At the DFT-PBEsol level, the band of the Si-O stretch of OH bonded to Hf and Si (one mode per cell) at the reacting site after the step O-H* + (O)2Hf(NEtMe)2* → (O)3Hf(NEtMe)* + HNEtMe (earlier: Hf(NEtMe)4 binds at O-H and loses NEtMe as HNEtMe, then the grafted group loses NEtMe as HNEtMe to another O-H) on a-SiO2 with 4.1 surface OH sites per nm² (1.5 nm² surface cell) (remark: one small patch, and a learned potential made the glass; the product may have lower forms) shows a mean length of the stretching bonds of 1.665 Å.